Simulation summary

TlCrSnBr6 in P312 was studied in r2SCAN+U+rVV10, where its electron density-of-states effective mass equals 4.7 m_0, its effective density of states in the conduction band at 300 K equals 2.5e+20 cm⁻³, its energy separation to the next conduction band of the same spin equals 0.02 eV, its m_h* equals 4.9 m_0, its valence-band density-of-states effective mass equals 3.4 m_0 and its effective density of states for holes at T = 300 K equals 1.6e+20 cm⁻³.